Calculated properties

r2SCAN meta-GGA run on BaSrMg4Ti4O14 (No. 8) finished: energy of mixing from SrMg2Ti2O7 and BaMg2Ti2O7 in the Cm structure = 1.208 meV/atom